formula	space group	system	method	remark	result
an extra Ni atom in amorphous TiSi2O6	-	charge +1, mean over cells' lowest sites	DFT-r2SCAN	this method missed its lab check; a learned potential made the glass	distance from Ni to its nearest atom 1.90 Å
cubic Si	Fd-3m	Ni_Si at the perfect screw dislocation, Burgers vector 1/2⟨110⟩, line along ⟨110⟩, core structure: glide set, reconstructed with a double period, one defect per 15.4 Å of line	DFT-r2SCAN	-	distance from Ni to its nearest atom (at the core, charge 0) 2.27 Å; Löwdin charge of Ni (at the core, charge 0) 0.48 e; distance of its best site from the core's centre (charge 0) 2.7 Å; excess Voronoi volume of its best site in the clean core (charge 0) 4.8 %
excess Ni atom in non-crystalline Nb2O5	-	q = +1, ensemble mean over amorphous models, lowest-energy site in each	DFT-r2SCAN	this method missed its lab check; a learned potential made the glass; charge or spin leaves the guest in some cells	distance from Ni to its nearest atom 1.94 Å
excess Ni atom in non-crystalline ZrO2	-	q = +1, ensemble mean over amorphous models, lowest-energy site in each	DFT-r2SCAN	this method missed its lab check; a learned potential made the glass	distance from Ni to its nearest atom 1.93 Å
cubic GaAs (gallium arsenide)	F-43m	Ni replacing Ga at the As-core Frank partial of vacancy type, Burgers vector b = 1/3⟨111⟩, dislocation line ∥ ⟨110⟩, stacking fault plane (111), most stable core found, defect spacing along the line 16.0 Å	DFT-r2SCAN	-	distance from Ni to its nearest atom (in the bulk, charge -1) 2.35 Å; Löwdin charge of Ni (in the bulk, charge -1) 0.81 e; Hirshfeld moment of Ni (in the bulk, charge -1) 1.25 μB